DFT results

Q: What does hybrid DFT (HSE06) give for interstitial vanadium in Si (charge +2, spin 3/2, about Td symmetry, nucleus: Si with 4 Si at 2.34 to 2.42 Å and 1 V at 2.48 Å, 2.48 Å from the atom with the most spin, mean of 4 alike) (remark: the isotropic part lacks core polarization)?
A: The ²⁹Si A-tensor principal component of least magnitude is 16.6 MHz, the middle principal silicon-29 HFC value by magnitude is 16.6 MHz and the largest-magnitude principal component of A(²⁹Si) is 16.7 MHz.